First-principles data

formula, case, method, remark, binding energy (positive if bound) relative to interstitial F 6.4 Å into the InP (Fermi level at mid-gap of In0.5Ga0.5As) [eV], binding energy (positive if bound) relative to interstitial F 6.4 Å into the InP (Fermi level at the CBM of In0.5Ga0.5As) [eV]
V_P + F near the interface of In0.5Ga0.5As strained to the in-plane lattice of InP(001), 2.3 Å into the InP from interface 1, r²SCAN, one site in one model; includes a wider rearrangement of the stack; not checked against measurements, 1.54, 1.54